Compound, Symmetry, Case, Theory, Remark, Result
the reaction CHCHO* + O* → CHCO* + OH* on Rh(211), -, -, rev-vdW-DF2, not checked against measurements, reaction energy at infinite separation of the adsorbed species -0.74 eV
orthorhombic palladium silicide PdSi, Pnma, palladium interstitial, RPBE, the same calculation in r2SCAN missed its lab check on diffusion in compounds, "migration barrier along the a axis 1.41 eV; activation energy for diffusion along a (formation + migration), stoichiometric crystal at 300 °C 3.32 eV; E_m along b 1.21 eV; activation energy for diffusion along b (formation + migration), stoichiometric crystal at 300 °C 3.12 eV; migration energy along the c axis 1.41 eV; activation enthalpy for diffusion parallel to c, ΔH_f + ΔH_m, at stoichiometry and 300 °C 3.32 eV"
gas-phase reaction Al(CH3CH(CH2)CH3)Br2 → AlBr2 + CH3CH(CH2)CH3, -, -, r2SCAN-D4//PBE0-D3(BJ), not checked against measurements, ΔH_298K of reaction 297.4 kJ/mol
insertion WO₂Cl₂(g) + SiF₂(g) → WO₂(SiClF₂)Cl(g), -, -, ωB97X-D3(BJ), "a species has a lower, rearranged form", Hirshfeld (stockholder) charge of tungsten in the product 0.69 e; Hirshfeld (stockholder) charge of silicon in the product 0.40 e
diamond (C), -, "substitutional palladium, charge +2, no free-carrier scattering", PBEsol (partly with r2SCAN force constants) + T-matrix and Boltzmann transport, "the same calculation in r2SCAN missed its lab check on dopants that give free carriers; rough, as it's largely extrapolated to long waves; from a small supercell, whose images affect the defect strongly", phononic thermal conductivity at room temperature with 1 × 10²¹ defects per cubic centimetre 126 W/m-K
a free-standing (111) film of 5 cation layers cut from polar orthorhombic (Pca21) Hf0.5Zr0.5O2, -, "polar axis c, Hf and Zr in alternate planes, with 5 H2O taken up on each face per 45 Å² cell", LDA on r2SCAN+rVV10 geometries, not checked against measurements, parent-crystal ΔE vs. bulk monoclinic (P21/c) 43.3 meV per cation
the reaction IrH(PF3)* → Ir(PF3)* + H* on Ir(111), -, -, optB88-vdW//rev-vdW-DF2, this method puts whole depositions too far uphill, reaction energy at infinite separation of the adsorbed species 0.12 eV
InGaZnO₄ in the amorphous phase, -, "O atom (bonded to 2 In and 2 Zn; 2.78 Å from the defect) at interstitial H (charge -1; as H on metal; nearest metals Zn at 1.7 Å, In at 2.1 Å, Zn at 2.9 Å, Ga at 3.0 Å and In at 3.2 Å)", LAK on r2SCAN geometries, such values missed their lab check; a learned potential made the glass; usually not the lowest form at this charge; includes a lasting rearrangement of the glass, electric quadrupole coupling constant C_Q of the O-17 nucleus 2.07 MHz
beta-Ga₂O₃, -, "complex formed by an oxygen interstitial and an oxygen interstitial, charge -1, spin 1/2, about Ci symmetry, nucleus: O with 3 Ga at 1.84 to 1.96 Å, 2.52 Å from the atom with the most spin, mean of 2 alike", r2SCAN on HSE06 geometries, this charge is never the stable one, C_Q(¹⁷O) 5.34 MHz; site spin magnetisation (Voronoi-cell integration) 0.019 electrons
amorphous indium gallium zinc oxide with an atomic ratio of In:Ga:Zn = 10:1:1, -, "O atom (bonded to 4 In; to 3 In without the defect; 3.98 Å from the defect) at an O vacancy holding one H (charge -1; as H on metal; the missing O was bonded to 3 In and 1 Zn; nearest metals In at 1.7 Å, In at 2.0 Å, In at 2.3 Å, In at 3.5 Å and In at 3.9 Å)", LAK on r2SCAN geometries, "such values missed their lab check; a learned potential made the glass; it may ionize in a larger cell; metals trap two of the electrons, and in HSE06 such forms are almost never as stable as charge +1", electric quadrupole coupling constant C_Q of the O-17 nucleus 2.15 MHz
cubic BAs, F4̄3m, substitutional hydrogen impurity at the arsenic site, DD-RSH-CAM, -, (+/0) defect level above the top of the valence band 0.40 eV; (+/0) defect level below the bottom of the conduction band 1.40 eV; (0/-) defect level above the top of the valence band 1.10 eV; (0/-) defect level below the bottom of the conduction band 0.69 eV
reaction 11 Al(C2H5)3(g) + [RuCl4]2(g) → Ru2Al3(s) + 8 Al(C2H5)2Cl(g) + 17/2 C2H4(g) + 17/2 C2H6(g), -, -, ωB97M-V with measured sublimation enthalpies and rev-vdW-DF2's formation energy of the solid, this method missed its lab check, heat of reaction at 298 K (ΔH) -16.72 eV